rhombohedral Ni2MnTi3(PO4)6 (R3)
functional: r2SCAN+U
centroid of the Ni-projected phonon DOS: 176 cm^-1
centroid of the Mn-projected phonon DOS: 215 cm^-1
centroid of the Ti-projected phonon DOS: 338 cm^-1
centroid of the P-projected phonon DOS: 641 cm^-1
centroid of the O-projected phonon DOS: 510 cm^-1

rhombohedral Ca3GeN3 (R-3)
functional: r2SCAN
specific heat c_v at 298 K: 0.605 kJ/(kg K)